Task: estimate the DFT-r2SCAN result for MgHg3TeSe3 in Cm.
Answer: calculated smallest direct gap 0.291 eV

Task: estimate the MVS result for InGaS$_{2}$Se in Cmc2$_{1}$, No. 36 (-1.5% uniaxial deformation along [010]).
Answer: calculated energy band gap 2.65 eV